With r²SCAN, we obtain for hexagonal Ag3CdGa2 (P-62m) a formation energy of 0.01 eV per atom.